{"compound": "InGaZnO4", "space_group": "P2/m", "system": "Li at the Zn position, Ga and Zn ordered in rows, charge +1, spin 1, about C1 symmetry, nucleus: Ga with 5 O at 1.85 to 2.10 Å, 1.98 Å from the atom with the most spin, mean of 2 alike", "method": "DFT-HSE06", "remark": "the isotropic part lacks core polarization", "principal ⁶⁹Ga hyperfine value (smallest in size) [MHz]": -31.2, "principal ⁶⁹Ga hyperfine value (middle in size) [MHz]": -32.2, "principal ⁶⁹Ga hyperfine value (largest in size) [MHz]": -33.2}
{"compound": "CHCHCHCH(ads) → CHCHCHC(ads) + H(ads) on the Ru(0001) surface", "method": "optB88-vdW//rev-vdW-DF2", "remark": "the same calculation in rev-vdW-DF2 missed its lab check", "activation barrier from the adsorbed reactant [eV]": 0.26}
{"compound": "monoclinic HfO2", "space_group": "P21/c", "system": "Ca at the Hf position, net spin 0 μB at charge 0 and 1 μB at charge -1, in a metastable form at charge -1", "method": "HISS", "remark": "one charge is never the lowest (negative U); one vibration describes it poorly; from an extrapolated curve; such values missed their lab check", "Huang Rhys factor (charge 0, from the geometry of charge -1)": 41}
{"compound": "bond scission of adsorbed Al(CH3)3Br that gives Al(CH3)2Br* and CH3* on the Al-terminated (110) surface of Al3Ta", "method": "harmonic transition-state theory on rev-vdW-DF2", "remark": "this method missed its lab check on barriers", "log10 of the forward rate constant in s⁻¹ (200 °C)": 8.5, "log10 of the forward rate constant in s⁻¹ (300 °C)": 9.3, "log10 of the forward rate constant in s⁻¹ (400 °C)": 9.8, "log10 of the backward rate constant in s⁻¹ (300 °C, per site at unit coverages)": 4.2}
{"compound": "bare WC(0001), ending in W", "system": "reaction HfCl4 → HfCl3* + Cl*, 0.88 nm² cell, gas at 10 Pa", "method": "transition-state theory on r2SCAN+rVV10", "remark": "this method missed its lab check on sticking probabilities; a higher saddle may lie on the way; a lower, reacted state exists; an upper limit; no saddle was found", "log10 of the reaction probability per collision (250 °C)": 0.0}
{"compound": "aqueous [Cu(C10H12N2O8)(H2O)]³⁻", "system": "distorted trigonal bipyramidal, singlet, ligand bound by 2 amine N and 2 carboxyl O; ligand, in any protonation state: ethylenediaminetetraacetate", "method": "ωB97M-V/SMD//B3LYP-D4 with no outer waters", "HOMO energy [eV]": -6.985, "LUMO energy (may be a diffuse state) [eV]": 0.997, "continuum solvation energy [kJ/mol]": -1439.0, "dipole moment (about the center of mass) [D]": 13.63}
{"compound": "OH-terminated amorphous SiO2 (4.1 OH nm⁻²)", "system": "reaction Ru(PhEt)(Et-chd) → Ru(PhEt)* + Et-chd (with further changes of bonds; Ru(PhEt)(Et-chd) = (1-ethyl-1,4-cyclohexadiene)(ethylbenzene)ruthenium), 1.45 nm² cell", "method": "optB88-vdW//r2SCAN+rVV10", "remark": "r2SCAN+rVV10 missed its lab check on barriers; a higher saddle may lie on the way; a lower path may exist; one patch of a glass that a learned potential made; other bonds change too; the adsorbed and transition states count from slightly different forms of the surface; the products lie above the transition state; the slab has a lower form", "activation barrier (from the adsorbed state) [eV]": 1.52}
{"compound": "amorphous mixed oxide of indium, gallium and zinc in the atomic proportions 1:3:2", "system": "O atom (bonded to 1 Ga and 3 Zn; to 1 Ga and 2 Zn without the defect; 3.96 Å from the defect) at an O vacancy holding two H (charge +2; as one H on metal and a hydroxyl; the missing O was bonded to 1 Ga and 3 Zn; nearest metals Ga at 1.7 Å, Zn at 2.1 Å, Zn at 2.2 Å, Zn at 2.7 Å and Ga at 3.0 Å)", "method": "DFT-r2SCAN", "remark": "not checked against measurements; a learned potential made the glass; includes a lasting rearrangement of the glass; without the cell's charged background, about 0.2 eV higher per unit of positive charge; with the core hole its sign may differ", "initial-state O 1s binding-energy shift (relative to its element's mean in the defect-free film) [eV]": 0.69, "initial-state O 1s binding-energy shift (relative to the same atom without the defect) [eV]": 0.97}